Within r2SCAN, Pb2CdPtO6 (space group Cmmm) is found to have a CIELAB lightness L* of 53, an a* value of 0.00, a CIE b* of 1 and a CIELAB chroma C* of 1.
Within r2SCAN, trigonal Sc4Mg3In2 (space group P-3m1) is found to have a real part of the dielectric constant at a wavelength of 633 nm of -5.6 and an imaginary dielectric function ε2(633 nm) of 17.
Within r2SCAN+rVV10, rhombohedral Cs3Ce3PaSe8 (space group R-3m) is found to have a distance to the convex hull of 11 meV/atom, a cohesive energy per atom of 4.87 eV per atom and a crystallographic density Dx of 5.06 g/cc.
Within r2SCAN+U shifted to the HSE06 gap, trigonal Ba3MnGe2O8 (space group P-3m1) is found to have a long-wavelength refractive index of 1.86, a high-frequency dielectric constant of 3.47, a refractive index at a wavelength of 589 nm of 1.89, a Δn(λ → ∞) of 0.056, a birefringence at 589 nm of 0.059 and an Abbe number of 42.
Within r2SCAN, tetragonal NbNi9Ga2 (space group P4/mmm) is found to have a m(Nb) of -0.03 μ_B.
hexagonal LaPt2Ga (space group P6_3/mmc) was studied in r2SCAN, where its reflectance at 450 nm equals 45 %, its reflectance at 550 nm equals 42 %, its reflectance at 633 nm equals 51 % and its reflectance at 650 nm equals 54 %.
tetragonal CsEuI2Cl (space group P4/mbm) was studied in r2SCAN+rVV10 shifted to the HSE06 gap, where its index of refraction at 589 nm for light polarized perpendicular to the c-axis equals 1.78 and its RI at 589 nm (along c) equals 1.74.
tetragonal CeIrIn5 (space group P4/mmm) was studied in r2SCAN, where its average volume per atom equals 24 Å3/atom.